Simulation summary

Q: What does PBE+D3(BJ) give for Mo3ReS7Se (space group P3m1) (-2% biaxial strain in the (0001) plane)?
A: The relative change in the (0001) interplanar spacing is 1.089 %.

Q: What does PBE+D3(BJ) give for Mo2S3Se (space group No. 156) ((0001) in-plane biaxial strain of -1.5%)?
A: The relative change in the (0001) interplanar spacing is 0.545 %.

Task: estimate the DFT (PBE) result for CuPt-ordered InGaP2 (space group R3m) (+1% biaxial strain in the (0001) plane).
Answer: relative change in the (0001) interplanar spacing -0.479 %

Task: estimate the PBE+D3(BJ) result for Sn3GeS2Se6 (space group No. 164) ((0001) in-plane biaxial strain of -0.8%).
Answer: relative change in the (0001) interplanar spacing 0.835 %

Task: estimate the DFT (PBEsol) result for HgK4CS (space group No. 160) ((0001) in-plane biaxial strain of -2%).
Answer: relative change in the (0001) interplanar spacing 0.931 %

Task: estimate the DFT (PBEsol) result for BaB2ZrO6 (space group No. 148) ((0001) in-plane biaxial strain of -2%).
Answer: relative change in the (0001) interplanar spacing 3.546 %

Q: What does DFT (PBEsol) give for Co4FeCrGe2 (space group No. 166) ((0001) in-plane biaxial strain of +1%)?
A: The relative change in the (0001) interplanar spacing is -0.582 %.

Q: What does DFT (PBEsol) give for AlSc4N5 (space group No. 166) ((0001) in-plane biaxial strain of +1.2%)?
A: The relative change in the (0001) interplanar spacing is -0.501 %.

Q: What does PBE+D3(BJ) give for Hf3S4Se2 (space group No. 164) ((0001) in-plane biaxial strain of +1%)?
A: The relative change in the (0001) interplanar spacing is -0.401 %.

Task: estimate the DFT (PBE) result for Cu2InGaO4 (space group P-3m1) (+2.4% biaxial strain in the (0001) plane).
Answer: relative change in the (0001) interplanar spacing -1.262 %

Task: estimate the DFT (PBEsol) result for FeBi2ScO6 (space group No. 146) ((0001) in-plane biaxial strain of -2.4%).
Answer: relative change in the (0001) interplanar spacing 2.377 %

Q: What does DFT (PBE) give for moissanite-6H (carborundum) ((0001) in-plane biaxial strain of +0.5%)?
A: The relative change in the (0001) interplanar spacing is -0.094 %.